First-principles data

Crystal & Space group & Method & Result \\
\hline
Y6PdTe5 & C2/m & r2SCAN+rVV10 & density of states at the Fermi level 0.32 per eV per atom \\
TiVMoO$_6$ & P4$_2$nm, #102 & HSE06 hybrid DFT & theoretical energy gap 1.67 eV \\
Ca(AsF$_6$)(BF$_4$) & Pnma, #62 & r2SCAN meta-GGA & Bader volume averaged over Ca sites 11.5 Å^3; Bader volume averaged over B sites 1.0 Å^3; Bader volume averaged over As sites 5.0 Å^3; Bader volume averaged over F sites 14.0 Å^3 \\
PdCu$_2$Au$_2$Zn$_2$ & C2/m, #12 & r2SCAN meta-GGA & Bader volume averaged over Pd sites 16.7 Å^3; Bader volume averaged over Cu sites 11.8 Å^3; Bader volume averaged over Au sites 18.4 Å^3; Bader volume averaged over Zn sites 11.8 Å^3 \\
C$_{13}$H$_{15}$N$_3$O$_2$S & P-1, #2 & r2SCAN+rVV10 shifted to the HSE06 gap & static index of refraction (electronic only) 1.71; high-frequency dielectric constant 2.91; real refractive index (589 nm) 1.74; zero-frequency electronic birefringence Δn(0) 0.263; Δn at 589 nm 0.290; V$_d$ 34 \\
CsAtF & I4/mmm, #139 & r2SCAN+rVV10 & Bader volume averaged over Cs sites 36.2 Å^3; Bader volume averaged over At sites 48.4 Å^3; Bader volume averaged over F sites 17.2 Å^3 \\
Mg$_8$In$_2$Ga & Immm, #71 & r2SCAN meta-GGA & V/N 22.1 Å³ per atom \\
Ba$_2$PtCuAl$_4$ & Amm2, #38 & r2SCAN meta-GGA & width of the hyperbolic frequency range 0.00 eV; mean interband ε″ (800–2500 nm) 30 \\
AgTe$_2$ & Pa-3, #205 & r2SCAN+rVV10 & plasma energy 3.43 eV; rms Fermi velocity ⟨v_F²⟩^(1/2) 4.66 ×10⁵ m/s; figure of merit ρ$_{0λ}$ 20.0 ×10⁻¹⁶ Ω m² \\
TiTa$_3$(PO$_4$)$_6$ & P1, #1 & r2SCAN+U & C11 154 GPa; C12 50.0 GPa; C13 57.6 GPa; C22 152 GPa; C23 57.1 GPa; C33 70.9 GPa \\
Fe$_3$Zn & Cmmm, #65 & r2SCAN meta-GGA & Bader volume averaged over Fe sites 12.0 Å^3; Bader volume averaged over Zn sites 12.7 Å^3 \\
MgPdIn & I4mm, #107 & r2SCAN meta-GGA & bare Drude plasma energy 6.32 eV; minimum principal-axis bare plasma energy ħω_p,min 5.19 eV; lowest bulk plasmon energy 11.58 eV; −ε$_1$/ε$_2$ at 633 nm 0.33; solar absorptance α$_s$ (opaque) 36 %; daylight transmission at 10 nm thickness 25 % \\
Y$_2$Pt$_4$InAl & P-3m1, #164 & r2SCAN meta-GGA & ε$_2$ at 3 eV excluding the intraband (Drude) term 8.8; ε$_2$ at 5 eV excluding the intraband (Drude) term 7.5 \\
BaCl2·2H2O & P21/c & r2SCAN meta-GGA & electron DOS mass m$_{de}$ 0.42 mₑ; effective density of states at the conduction band edge at 300 K 6.7e+18 cm^-3; energy separation between the two lowest conduction bands 0.89 eV; m$_h$* 5.9 mₑ; hole DOS mass m$_{dh}$ 5.5 mₑ; valence-band effective DOS at 300 K 3.3e+20 cm^-3 \\
GeSSe$_{3}$Zr & Cmc2$_{1}$, no. 36 & r2SCAN+rVV10 & C11 122 GPa; C12 15.2 GPa; C13 14.9 GPa; C22 32.2 GPa; C23 16.8 GPa; C33 71.7 GPa \\
ReO$_2$Cl$_3$ & Pnnm, #58 & r2SCAN+rVV10 & m$_e$* along b 8.9 mₑ; electron m* (∥ a) 19 mₑ \\
CaSnS$_3$ & Pnma, #62 & r2SCAN meta-GGA & energy spacing of the two uppermost valence bands 0.00 eV \\
VCrRuGa & F-43m, #216 & r2SCAN meta-GGA & Re(ε) at 633 nm 16; imaginary part of the dielectric constant at a wavelength of 633 nm 22 \\
NdPt$_4$In & F-43m, #216 & r2SCAN meta-GGA & R(450 nm) 59 %; R(550 nm) 60 %; R(633 nm) 56 %; R(650 nm) 55 % \\
ScHf$_2$In$_3$ & P4/mmm, #123 & r2SCAN meta-GGA & formation energy -0.36 eV per atom \\
CrTeSe & C2/m, #12 & r2SCAN+rVV10 & ⟨q$_{Bader}$⟩(Cr) 1.07 e; ⟨q$_{Bader}$⟩(Te) -0.36 e; ⟨q$_{Bader}$⟩(Se) -0.71 e \\
Sr$_3$NiAg & C2/m, #12 & r2SCAN meta-GGA & μ$_{0M}$ 0.020 T; degree of spin polarisation at the Fermi energy 9 % \\
RbNpF$_5$ & C2/c, #15 & r2SCAN meta-GGA & formation energy -3.70 eV per atom \\
HfVAt$_6$ & P-31m, #162 & r2SCAN+rVV10 & nearest-neighbour bond length d(V–At) 2.92 angstrom; nearest-neighbour bond length d(Hf–At) 2.94 angstrom \\
Zr$_4$Al$_2$CN & P-3m1, #164 & r2SCAN meta-GGA & ⟨q$_{Bader}$⟩(Zr) 1.51 e; ⟨q$_{Bader}$⟩(Al) -0.96 e; ⟨q$_{Bader}$⟩(C) -2.17 e; ⟨q$_{Bader}$⟩(N) -1.96 e \\
AuRhSe$_4$ & P2/m, #10 & r2SCAN meta-GGA & 5d-projected electron count per Au site in the occupied bands 9.3; occupied Au 5d band center relative to the Fermi level -5.00 eV; 4d-projected electron count per Rh site in the occupied bands 8.0; occupied Rh 4d band center relative to the Fermi level -3.04 eV; 4p-projected electron count per Se site in the occupied bands 4.3; occupied Se 4p band center relative to the Fermi level -3.74 eV \\
Re2N & P63/mmc & r2SCAN meta-GGA & ⟨q$_{Bader}$⟩(Re) 0.68 e; ⟨q$_{Bader}$⟩(N) -1.35 e \\
Cs$_3$Sr$_2$Br$_4$Cl$_3$ & Imm2, #44 & r2SCAN+rVV10 & strontium electric field gradient (V$_{zz}$) 2.13 ×10²¹ V/m²; Sr quadrupolar asymmetry parameter η$_Q$ 0.30; Sr quadrupolar coupling constant C$_Q$ (absolute value) 15.7 MHz; highest ν$_{NQR}$(Sr) 2.60 MHz \\
TaRu$_4$Ga$_3$ & I4/mmm, #139 & r2SCAN meta-GGA & density of states at the Fermi level with spin-orbit coupling 0.47 per eV per atom \\
Sr2GeTe4 & P21/m & r2SCAN+rVV10 & electron DOS mass m$_{de}$ 0.57 mₑ; effective density of states at the conduction band edge at 300 K 1.1e+19 cm^-3; energy separation between the two lowest conduction bands 0.10 eV; m$_h$* 0.44 mₑ; hole DOS mass m$_{dh}$ 0.59 mₑ; valence-band effective DOS at 300 K 1.1e+19 cm^-3 \\
MgRhAs & P-62m & r2SCAN meta-GGA & rhodium 4d density of states at the Fermi energy per eV per rhodium atom 0.52; arsenic 4s density of states at the Fermi energy per eV per arsenic atom 0.042; arsenic 4p density of states at the Fermi energy per eV per arsenic atom 0.26 \\
Ca4H5Si3B5O20 & P1 & r2SCAN meta-GGA & electron effective mass m$_e$* at 6° to [10−1] 0.53 mₑ; effective mass of electrons at an angle of 27° to the crystallographic a axis 0.56 mₑ; electron effective mass at 18° from the normal to the ac plane 0.57 mₑ \\